Computed values

a Ga vacancy with added H near the interface of amorphous HfO2 on amorphous InGa3Zn2O8, 3.0 Å into the amorphous InGa3Zn2O8 from interface 1 | HISS (remark: one site in one model; the passivant doesn't stay bonded at the defect; the defect moves or rebonds away from this site; includes a wider rearrangement of the stack; its depth differs with its charge; the same calculation in HSE06 missed its lab check) | defect level (+3/+1) above EV of a-InGa3Zn2O8: 1.56 eV
asymmetric (-6 6 5)/(-7 7 1) boundary in a 24.7° [110] tilt bicrystal of CsCl-type NiAl | LAK + Landauer transport (remark: the same calculation in r2SCAN missed its lab check on pure metals' clean boundaries; a lower structure may exist; a form of nearly equal energy has another resistance) | ASR (area-specific resistance): 0.811 fΩ m² | 1 − T̄ for electrons incident from the (-6 6 5) grain (T̄ = mean transmission probability): 47.0 % | 1 − T̄ for electrons incident from the (-7 7 1) grain (T̄ = mean transmission probability): 45.0 % | Landauer conductance divided by cross-sectional area: 0.5676 ×10¹⁵ S/m²
surface reaction CN(a) → C(a) + N(a) on the Rh(111) facet | RPBE//rev-vdW-DF2 | activation energy (Ea) relative to the adsorbed reactant state: 1.51 eV
clean NiSi(010) slab (Miller indices referred to the Pnma cell with b shortest), N atom (bonded to N and O, and to Si of the surface) of intact adsorbed N2O, adsorption density 0.89 nm⁻² | r2SCAN ΔSCF on r2SCAN+rVV10 geometries (remark: not checked against measurements; the thin slab distorts; the surface is metastable, as it has a lower form; at best metastable, as a reacted form is lower; a bond of the surface opens) | core-level N 1s binding-energy shift (relative to N bonded to N and O in gaseous N2O, after adding the adsorbate-free surface's work function): -8.28 eV | initial-state part of the N 1s shift (relative to N bonded to N and O in gaseous N2O, after adding the adsorbate-free surface's work function): -2.77 eV | final-state (screening) part of the N 1s shift (relative to N bonded to N and O in gaseous N2O, after adding the adsorbate-free surface's work function): -5.51 eV